{"formula": "ZrTiSi4", "sg": "Pmma", "case": "(100) surface, 10.8 Å film", "xc": "r2SCAN", "surface energy per unit area [J m⁻²]": 1.57}
{"formula": "(100) ramsdellite-type O₂Ti surface", "case": "14.1 Å film", "experiment": "O2Ti (rutile, P42/mnm): mean surface energy = 2.2 J/m² (calorimetry)", "xc": "PBEsol", "surface energy per unit area [J m⁻²]": 0.57}